DFT results

r2SCAN+U run on NpIn2Br6 (space group P2_1/c) finished: mean Bader charge on indium atoms = 0.77 e, mean Bader charge on neptunium atoms = 2.15 e, mean Bader charge on bromine atoms = -0.62 e
r²SCAN run on Co2VSe4 (space group C2/m) finished: size of the V NMR quadrupolar coupling CQ = 3.09 MHz, highest NQR transition frequency for V = 0.647 MHz
r2SCAN+rVV10 run on Pb2GeSbS5 (space group Cmc2_1) finished: S 3p partial density of states at the Fermi level per eV per S atom = 0.050
r²SCAN run on Ga3IrNi2 (space group P4/mmm) finished: heat of formation = -0.38 eV/atom
r2SCAN+rVV10 run on YLaCa2Se4 (space group P2/m) finished: K0 = 66 GPa
r²SCAN run on PtHg2Li3O6 (space group C2/m) finished: Fermi-level DOS including spin-orbit effects = 0.44 per eV per atom
r2SCAN+rVV10 run on Ag3PdBr6Cl2 (space group C2/m) finished: mean Bader basin volume V_Bader of Ag = 18.5 Å³, mean Bader basin volume V_Bader of Pd = 14.4 Å³, mean Bader basin volume V_Bader of Br = 29.8 Å³, mean Bader basin volume V_Bader of Cl = 28.2 Å³
r²SCAN run on CoSbS (space group Pbca) finished: K0 = 122 GPa